Computed values

MACE-MPA-0 (machine-learned potential) predicts that tetragonal Sc2BiO4Br in P4/mmm has an elastic constant C44 of 7.94 GPa.
PET-OMat-S (machine-learned potential) gives tetragonal MnCoAs in P4/nmm an elastic constant C44 of 43.29 GPa.
PET-OMat-S (machine-learned potential) predicts that trigonal Cr2NCl in P3m1 has an elastic constant C44 of 26.61 GPa, a Voigt-Reuss-Hill Poisson ratio ν_VRH of 0.280, a polycrystalline longitudinal elastic wave velocity v_l of 4.808 km/s, a shear sound speed (polycrystalline) of 2.659 km/s and a Debye temperature from elastic constants of 365.1 K.
In the lab, unstrained TiN (B1, Fm-3m) shows a Debye temperature of 636 K (calorimetric, computed per mole of metal atoms, not per mole of all atoms, low-temperature specific heat). In the lab, unstrained TiN (cubic, Fm-3m) shows a Poisson's ratio of 0.19. RPBE+SOC gives cubic TiN in Fm-3m (lattice parameters set to ZrN values) an elastic constant C44 of 119.2 GPa, a Voigt-Reuss-Hill Poisson ratio ν_VRH of 0.152, a polycrystalline longitudinal elastic wave velocity v_l of 6.459 km/s, a shear sound speed (polycrystalline) of 4.137 km/s and a Debye temperature from elastic constants of 585.9 K.
PET-OMat-S (machine-learned potential) gives tetragonal Ba2AlNbO6 in P4/mmm an elastic constant C44 of 116.0 GPa.
MACE-MPA-0 (machine-learned potential) gives trigonal Mo2Ti2CN3 in P3m1 an elastic constant C44 of 80.12 GPa.
DFT (PBEsol) gives Cu3Au-type ScIr3 an elastic constant C44 of 184.7 GPa, a Voigt-Reuss-Hill Poisson ratio ν_VRH of 0.298, a polycrystalline longitudinal elastic wave velocity v_l of 5.054 km/s, a shear sound speed (polycrystalline) of 2.711 km/s and a Debye temperature from elastic constants of 366.9 K.
EAM (force field) gives TaW3 in R-3m (remark: doubtful: it relaxed to a cell whose proportions differ from the given one's by over 8%) an elastic constant C44 of 42.60 GPa.
DFT (PBEsol) gives fluorite-type AuGa2 an elastic constant C44 of 26.97 GPa, an orientationally averaged unscreened plasma frequency of 7.660 eV, a directionally averaged resistivity–mean free path product of 10.25 10⁻¹⁶ Ω m², a Voigt-Reuss-Hill Poisson ratio ν_VRH of 0.396, a polycrystalline longitudinal elastic wave velocity v_l of 3.414 km/s and a shear sound speed (polycrystalline) of 1.417 km/s.
Stillinger-Weber (force field) gives Zn2STe in R3m an elastic constant C44 of 28.08 GPa, a Voigt-Reuss-Hill Poisson ratio ν_VRH of 0.330, a polycrystalline longitudinal elastic wave velocity v_l of 5.380 km/s, a shear sound speed (polycrystalline) of 2.711 km/s and a Debye temperature from elastic constants of 312.5 K.
SevenNet-0 (machine-learned potential) gives Zr2CTl MAX phase (lattice parameters set to Zr2CSn values) an elastic constant C44 of 47.85 GPa, a Voigt-Reuss-Hill Poisson ratio ν_VRH of 0.342, a polycrystalline longitudinal elastic wave velocity v_l of 4.524 km/s, a shear sound speed (polycrystalline) of 2.215 km/s and a Debye temperature from elastic constants of 281.2 K.
PET-MAD-S 1.6 (machine-learned potential) predicts that W2BSi in P-6m2 (on the lattice of W2CSi) has an elastic constant C44 of 223.9 GPa, a Voigt-Reuss-Hill Poisson ratio ν_VRH of 0.274, a polycrystalline longitudinal elastic wave velocity v_l of 5.989 km/s, a shear sound speed (polycrystalline) of 3.340 km/s and a Debye temperature from elastic constants of 477.1 K.
MACE-MPA-0 (machine-learned potential) gives tetragonal Mn6AgZnN2 in P4/mmm an elastic constant C44 of 79.89 GPa.
SevenNet-0 (machine-learned potential) predicts that tetragonal SnTi3S8 in P-4 has an elastic constant C44 of 5.37 GPa, a Voigt-Reuss-Hill Poisson ratio ν_VRH of 0.113, a polycrystalline longitudinal elastic wave velocity v_l of 2.173 km/s, a shear sound speed (polycrystalline) of 1.436 km/s and a Debye temperature from elastic constants of 153.6 K.
PET-OMAD-S (machine-learned potential) gives Hg2MgS2Se in I-4m2 an elastic constant C44 of 23.40 GPa, a Voigt-Reuss-Hill Poisson ratio ν_VRH of 0.372, a polycrystalline longitudinal elastic wave velocity v_l of 3.474 km/s, a shear sound speed (polycrystalline) of 1.569 km/s and a Debye temperature from elastic constants of 179.2 K.
SevenNet-0 (machine-learned potential) gives rhombohedral Ru2NiAgAl4 in R-3m an elastic constant C44 of 38.90 GPa, a Voigt-Reuss-Hill Poisson ratio ν_VRH of 0.392, a polycrystalline longitudinal elastic wave velocity v_l of 5.344 km/s, a shear sound speed (polycrystalline) of 2.256 km/s and a Debye temperature from elastic constants of 316.6 K.
MACE-MPA-0 (machine-learned potential) predicts that Ag2CuAl in P4/mmm has an elastic constant C44 of 50.19 GPa, a Voigt-Reuss-Hill Poisson ratio ν_VRH of 0.349, a polycrystalline longitudinal elastic wave velocity v_l of 4.221 km/s, a shear sound speed (polycrystalline) of 2.031 km/s and a Debye temperature from elastic constants of 272.2 K.
GFN1-xTB (tight binding) predicts that Ga6PAs5 in P3m1 has an elastic constant C44 of 24.99 GPa, a Voigt-Reuss-Hill Poisson ratio ν_VRH of 0.301, an empirically predicted hardness H_V of 4.008 GPa, a polycrystalline longitudinal elastic wave velocity v_l of 4.410 km/s, a shear sound speed (polycrystalline) of 2.354 km/s and a Debye temperature from elastic constants of 272.2 K.
MACE-MPA-0+D3(BJ) (machine-learned potential) gives trigonal TiPtS4 in P3m1 an elastic constant C44 of 11.07 GPa and a Voigt-Reuss-Hill Poisson ratio ν_VRH of 0.285.
PET-OMat-S (machine-learned potential) gives tetragonal BaPd2Bi2 in P4/mmm an elastic constant C44 of 17.42 GPa, a Voigt-Reuss-Hill Poisson ratio ν_VRH of 0.353, a polycrystalline longitudinal elastic wave velocity v_l of 2.750 km/s, a shear sound speed (polycrystalline) of 1.309 km/s and a Debye temperature from elastic constants of 144.4 K.
PBE+D3(BJ) gives trigonal ZrSe2 in P-3m1 an elastic constant C44 of 15.35 GPa and a Voigt-Reuss-Hill Poisson ratio ν_VRH of 0.200.
PET-OMat-S (machine-learned potential) predicts that trigonal ordered Mg0.5Cd0.5CuO2 in P3m1 has an elastic constant C44 of 20.05 GPa, a Voigt-Reuss-Hill Poisson ratio ν_VRH of 0.394, a polycrystalline longitudinal elastic wave velocity v_l of 5.265 km/s, a shear sound speed (polycrystalline) of 2.203 km/s and a Debye temperature from elastic constants of 315.6 K.
SevenNet-l3i5 (machine-learned potential) gives trigonal YScGaN3 in P3m1 an elastic constant C44 of 77.05 GPa, a Voigt-Reuss-Hill Poisson ratio ν_VRH of 0.324, a polycrystalline longitudinal elastic wave velocity v_l of 7.125 km/s, a shear sound speed (polycrystalline) of 3.639 km/s and a Debye temperature from elastic constants of 529.2 K.
DFT (PBEsol) predicts that Pb2SSe in R-3m (on the lattice of Sn2SSe) has an elastic constant C44 of 66.98 GPa, a Voigt-Reuss-Hill Poisson ratio ν_VRH of 0.303, a polycrystalline longitudinal elastic wave velocity v_l of 3.806 km/s, a shear sound speed (polycrystalline) of 2.022 km/s and a Debye temperature from elastic constants of 230.2 K.